First-principles data

| compound | system | theory | remark | result |
|---|---|---|---|---|
| excess nitrogen atom in a-Ta50N32O18 | in one cell, at the highest saddle of the easiest endless path, with nearby atoms Ta 1.95, Ta 1.96, Ta 2.02, Ta 2.15 Å away, without zero-point energy | RPBE on rescaled r2SCAN geometries | not checked against measurements; exchange with the host's own atoms wasn't searched, and may be easier; for H in metallic glasses such barriers are mostly above the measured ones; a learned potential made the glass | overall activation barrier per atom for permeation from N2 in the gas phase 1.01 eV |
| single Ag-for-Ru substitution in the terminating Al/Ru plane of RuAl(110) | - | r2SCAN+rVV10 on rescaled rev-vdW-DF2 geometries | the same calculation in rev-vdW-DF2 missed its lab check on pure metals; the slab may have a lower magnetic state | E_sub (Ag replacing Ru, solid Ag and Ru as references) -0.40 eV; seg. energy (ref. like site at depth 4.2 Å, negative favors this site) -1.07 eV |